compound; system; theory; remark; result
the reaction COH* → CO* + H* on Ru(0001); -; harmonic transition-state theory on r2SCAN+rVV10//rev-vdW-DF2; the same calculation in rev-vdW-DF2 missed its lab check on barriers; "log₁₀ of the forward rate constant k_f (s⁻¹) at 200 °C 3.5; log₁₀ of the forward rate constant k_f (s⁻¹) at 300 °C 5.1; log₁₀ of the forward rate constant k_f (s⁻¹) at 400 °C 6.2; log10 of the reverse rate coefficient in s⁻¹ per surface site at 300 °C, for unit coverages of the reacting species -3.2"
reaction Ir(cod)* + O* → Ir* + cyclo[CH(O)CH2CH2CHCHCH2CH2CH]* on Ir(111); cod: 1,5-cyclooctadiene; harmonic transition-state theory on RPBE//rev-vdW-DF2; only an estimate, as no saddle converged; "base-10 logarithm of the per-site forward rate constant in s⁻¹ at 200 °C and unit coverages -28.6; base-10 logarithm of the per-site forward rate constant in s⁻¹ at 300 °C and unit coverages -21.5; base-10 logarithm of the per-site forward rate constant in s⁻¹ at 400 °C and unit coverages -16.4; log10 of the reverse rate coefficient in s⁻¹ per surface site at 300 °C, for unit coverages of the reacting species 1.5"
reaction Mo(NH2)(Cp)* + H* → Mo(NH2)* + CpH* on Mo/N-terminated β-Mo2N(001); -; harmonic transition-state theory on optB88-vdW//rev-vdW-DF2; "the same calculation in rev-vdW-DF2 missed its lab check on barriers; only an estimate, as no saddle converged"; "base-10 logarithm of the per-site forward rate constant in s⁻¹ at 200 °C and unit coverages -10.9; base-10 logarithm of the per-site forward rate constant in s⁻¹ at 300 °C and unit coverages -6.8; base-10 logarithm of the per-site forward rate constant in s⁻¹ at 400 °C and unit coverages -3.9; log10 of the reverse rate coefficient in s⁻¹ per surface site at 300 °C, for unit coverages of the reacting species 1.0"
surface reaction CH3CH(C)NCHCNC_ads → CH3CH(C)NCHC_ads + CN_ads over Ni(111); -; harmonic transition-state theory on r2SCAN+rVV10//rev-vdW-DF2; the same calculation in rev-vdW-DF2 missed its lab check on barriers; "log₁₀ of the forward rate constant k_f (s⁻¹) at 200 °C 7.3; log₁₀ of the forward rate constant k_f (s⁻¹) at 300 °C 8.4; log₁₀ of the forward rate constant k_f (s⁻¹) at 400 °C 9.1; log10 of the reverse rate coefficient in s⁻¹ per surface site at 300 °C, for unit coverages of the reacting species 4.2"
Ta(CO)* dissociation to Ta* + CO* over Al-terminated Al3Ta(110); -; harmonic transition-state theory on optB88-vdW//rev-vdW-DF2; the same calculation in rev-vdW-DF2 missed its lab check on barriers; "log₁₀ of the forward rate constant k_f (s⁻¹) at 200 °C -3.0; log₁₀ of the forward rate constant k_f (s⁻¹) at 300 °C 0.0; log₁₀ of the forward rate constant k_f (s⁻¹) at 400 °C 2.1; log10 of the reverse rate coefficient in s⁻¹ per surface site at 300 °C, for unit coverages of the reacting species 10.3"
reaction AlCpI* → Al(Cp)* + I* on Al-terminated γ-TiAl(110); -; harmonic transition-state theory on rev-vdW-DF2; this method missed its lab check on barriers; "log₁₀ of the forward rate constant k_f (s⁻¹) at 200 °C 11.6; log₁₀ of the forward rate constant k_f (s⁻¹) at 300 °C 11.8; log₁₀ of the forward rate constant k_f (s⁻¹) at 400 °C 11.9; log10 of the reverse rate coefficient in s⁻¹ per surface site at 300 °C, for unit coverages of the reacting species 12.4"
CH3CH2CHC* → CH3CHCHC* + H* on Mo(110); -; harmonic transition-state theory on optB88-vdW//rev-vdW-DF2; the same calculation in rev-vdW-DF2 missed its lab check on barriers; "log₁₀ of the forward rate constant k_f (s⁻¹) at 200 °C 10.1; log₁₀ of the forward rate constant k_f (s⁻¹) at 300 °C 10.6; log₁₀ of the forward rate constant k_f (s⁻¹) at 400 °C 11.0; log10 of the reverse rate coefficient in s⁻¹ per surface site at 300 °C, for unit coverages of the reacting species 6.1"
AlCl3* → AlCl2* + Cl* on Rh(111); -; harmonic transition-state theory on RPBE//rev-vdW-DF2; -; "log₁₀ of the forward rate constant k_f (s⁻¹) at 200 °C 10.9; log₁₀ of the forward rate constant k_f (s⁻¹) at 300 °C 11.2; log₁₀ of the forward rate constant k_f (s⁻¹) at 400 °C 11.4; log10 of the reverse rate coefficient in s⁻¹ per surface site at 300 °C, for unit coverages of the reacting species 10.0; log10 of the reactive sticking coefficient at 300 °C 0.0"
adsorbed PF splitting into F* and P* on Si-terminated MnP-type RhSi(011) (cell axes ordered b < a < c); -; harmonic transition-state theory on optB88-vdW//rev-vdW-DF2; the same calculation in rev-vdW-DF2 missed its lab check on barriers; "log₁₀ of the forward rate constant k_f (s⁻¹) at 200 °C 8.8; log₁₀ of the forward rate constant k_f (s⁻¹) at 300 °C 9.4; log₁₀ of the forward rate constant k_f (s⁻¹) at 400 °C 9.9; log10 of the reverse rate coefficient in s⁻¹ per surface site at 300 °C, for unit coverages of the reacting species -0.7"
dissociation of adsorbed HCO into adsorbed CH and O on the Al/Sc-terminated Al3Sc(111) surface; -; harmonic transition-state theory on rev-vdW-DF2; this method missed its lab check on barriers; "log₁₀ of the forward rate constant k_f (s⁻¹) at 200 °C 11.0; log₁₀ of the forward rate constant k_f (s⁻¹) at 300 °C 11.4; log₁₀ of the forward rate constant k_f (s⁻¹) at 400 °C 11.7; log10 of the reverse rate coefficient in s⁻¹ per surface site at 300 °C, for unit coverages of the reacting species -5.3"
reaction AlH(acac)* → AlH* + acac* on Al-terminated θ-CuAl2(001); acac: acetylacetonate; harmonic transition-state theory on rev-vdW-DF2; "this method missed its lab check on barriers; the surface itself rearranges"; "log₁₀ of the forward rate constant k_f (s⁻¹) at 200 °C 4.9; log₁₀ of the forward rate constant k_f (s⁻¹) at 300 °C 6.4; log₁₀ of the forward rate constant k_f (s⁻¹) at 400 °C 7.5; log10 of the reverse rate coefficient in s⁻¹ per surface site at 300 °C, for unit coverages of the reacting species 8.2"
the reaction (CH3)3CN* → CH3C(CH2)(CH3)N* + H* on Si-terminated tetragonal MoSi2(112) precovered with 16.9 Si per nm²; 1.24 nm² cell; harmonic transition-state theory on r2SCAN+rVV10//rev-vdW-DF2; "the same calculation in rev-vdW-DF2 missed its lab check on clean surfaces' barriers; the surface itself rearranges; the layer rearranges into a lower form than its reference; the layer has a lower arrangement that the search missed; counts from the reactant's rearranged layer"; "log₁₀ of the forward rate constant k_f (s⁻¹) at 200 °C -8.9; log₁₀ of the forward rate constant k_f (s⁻¹) at 300 °C -5.2; log₁₀ of the forward rate constant k_f (s⁻¹) at 400 °C -2.6; log10 of the reverse rate coefficient in s⁻¹ per surface site at 300 °C, for unit coverages of the reacting species -12.2"
reaction NO* → N* + O* on Si-terminated ZrSi2(021) (axes c < a < b); -; harmonic transition-state theory on optB88-vdW//rev-vdW-DF2; "the same calculation in rev-vdW-DF2 missed its lab check on barriers; the surface itself rearranges; no saddle was found on the path"; "log₁₀ of the forward rate constant k_f (s⁻¹) at 200 °C 10.7; log₁₀ of the forward rate constant k_f (s⁻¹) at 300 °C 11.2; log₁₀ of the forward rate constant k_f (s⁻¹) at 400 °C 11.5"
dissociation of CH2CHCH2* into CH2CHCH* and H* on the Si-terminated CoSi2(111) surface precovered with 16.1 Si atoms/nm²; 1.12 nm² surface supercell; harmonic transition-state theory on rev-vdW-DF2; this method missed its lab check on clean surfaces' barriers; "log₁₀ of the forward rate constant k_f (s⁻¹) at 200 °C -0.2; log₁₀ of the forward rate constant k_f (s⁻¹) at 300 °C 2.3; log₁₀ of the forward rate constant k_f (s⁻¹) at 400 °C 4.1; log10 of the reverse rate coefficient in s⁻¹ per surface site at 300 °C, for unit coverages of the reacting species 2.0"
PF* → F* + P* on Ni-terminated δ-Ni2Si(100) (b < a < c setting); -; harmonic transition-state theory on optB88-vdW//rev-vdW-DF2; the same calculation in rev-vdW-DF2 missed its lab check on barriers; "log₁₀ of the forward rate constant k_f (s⁻¹) at 200 °C 6.1; log₁₀ of the forward rate constant k_f (s⁻¹) at 300 °C 7.3; log₁₀ of the forward rate constant k_f (s⁻¹) at 400 °C 8.1"
decomposition CH2N* → HCN* + H* over Si-terminated IrSi(011), indexed with b < a < c; -; harmonic transition-state theory on optB88-vdW//rev-vdW-DF2; the same calculation in rev-vdW-DF2 missed its lab check on barriers; "log₁₀ of the forward rate constant k_f (s⁻¹) at 200 °C -0.1; log₁₀ of the forward rate constant k_f (s⁻¹) at 300 °C 1.9; log₁₀ of the forward rate constant k_f (s⁻¹) at 400 °C 3.3; log10 of the reverse rate coefficient in s⁻¹ per surface site at 300 °C, for unit coverages of the reacting species 4.2"
reaction Ru(tmm)(CO)3* → Ru(tmm)(CO)2* + CO* on Al-terminated RuAl(100); tmm: trimethylenemethane; harmonic transition-state theory on RPBE//rev-vdW-DF2; DFT didn't follow the whole path; "log₁₀ of the forward rate constant k_f (s⁻¹) at 200 °C 4.3; log₁₀ of the forward rate constant k_f (s⁻¹) at 300 °C 5.6; log₁₀ of the forward rate constant k_f (s⁻¹) at 400 °C 6.6; log10 of the reactive sticking coefficient at 300 °C -10.2"
the reaction H2* + I* → HI* + H* on Si-terminated Mo3Si(110); -; harmonic transition-state theory on RPBE//rev-vdW-DF2; -; "base-10 logarithm of the per-site forward rate constant in s⁻¹ at 200 °C and unit coverages 1.0; base-10 logarithm of the per-site forward rate constant in s⁻¹ at 300 °C and unit coverages 3.1; base-10 logarithm of the per-site forward rate constant in s⁻¹ at 400 °C and unit coverages 4.7; log10 of the reverse rate coefficient in s⁻¹ per surface site at 300 °C, for unit coverages of the reacting species 13.1"
BHF* → BH* + F* on W(110); -; harmonic transition-state theory on r2SCAN+rVV10//rev-vdW-DF2; the same calculation in rev-vdW-DF2 missed its lab check on barriers; "log₁₀ of the forward rate constant k_f (s⁻¹) at 200 °C 0.6; log₁₀ of the forward rate constant k_f (s⁻¹) at 300 °C 2.6; log₁₀ of the forward rate constant k_f (s⁻¹) at 400 °C 4.0; log10 of the reverse rate coefficient in s⁻¹ per surface site at 300 °C, for unit coverages of the reacting species 3.1"
the reaction SiH3CH3* → SiH2CH3* + H* on Si-terminated PtSi(011) (axes b < a < c); -; harmonic transition-state theory on r2SCAN+rVV10//rev-vdW-DF2; the same calculation in rev-vdW-DF2 missed its lab check on barriers; "log₁₀ of the forward rate constant k_f (s⁻¹) at 200 °C 9.8; log₁₀ of the forward rate constant k_f (s⁻¹) at 300 °C 10.1; log₁₀ of the forward rate constant k_f (s⁻¹) at 400 °C 10.4; log10 of the reverse rate coefficient in s⁻¹ per surface site at 300 °C, for unit coverages of the reacting species -3.2; log10 of the reactive sticking coefficient at 300 °C -2.0"
bond scission of adsorbed SiH3N(CH3)2 that gives N(CH3)2* and SiH3* on Si-terminated WSi2(112) with the tetragonal crystal structure; -; harmonic transition-state theory on optB88-vdW//rev-vdW-DF2; the same calculation in rev-vdW-DF2 missed its lab check on barriers; "log₁₀ of the forward rate constant k_f (s⁻¹) at 200 °C 5.9; log₁₀ of the forward rate constant k_f (s⁻¹) at 300 °C 7.1; log₁₀ of the forward rate constant k_f (s⁻¹) at 400 °C 7.9; log10 of the reverse rate coefficient in s⁻¹ per surface site at 300 °C, for unit coverages of the reacting species -0.7; log10 of the reactive sticking coefficient at 300 °C -0.3"
the reaction CH3CH2CH* → CH3CH2C* + H* on Co/Si-terminated CoSi(100); -; harmonic transition-state theory on optB88-vdW//rev-vdW-DF2; the same calculation in rev-vdW-DF2 missed its lab check on barriers; "log₁₀ of the forward rate constant k_f (s⁻¹) at 200 °C 7.1; log₁₀ of the forward rate constant k_f (s⁻¹) at 300 °C 8.2; log₁₀ of the forward rate constant k_f (s⁻¹) at 400 °C 9.0; log10 of the reverse rate coefficient in s⁻¹ per surface site at 300 °C, for unit coverages of the reacting species 9.6"
the reaction Ti(NH)I3* → TiI3* + NH* on N/Ti-terminated TiN(100); -; harmonic transition-state theory on rev-vdW-DF2; this method missed its lab check on barriers; "log₁₀ of the forward rate constant k_f (s⁻¹) at 200 °C -14.4; log₁₀ of the forward rate constant k_f (s⁻¹) at 300 °C -9.5; log₁₀ of the forward rate constant k_f (s⁻¹) at 400 °C -6.1; log10 of the reverse rate coefficient in s⁻¹ per surface site at 300 °C, for unit coverages of the reacting species 7.2"
dissociation of adsorbed AlFI3 into adsorbed AlFI2 and I on the Al/Ir-terminated IrAl(110) surface; -; harmonic transition-state theory on RPBE//rev-vdW-DF2; "a bond is so stretched that an adsorbate may be little more than its pieces; the saddle has no imaginary mode on a rigid slab; the barrier may be too low, as DFT didn't follow the whole path"; "log₁₀ of the forward rate constant k_f (s⁻¹) at 200 °C 12.0; log₁₀ of the forward rate constant k_f (s⁻¹) at 300 °C 12.0; log₁₀ of the forward rate constant k_f (s⁻¹) at 400 °C 12.1"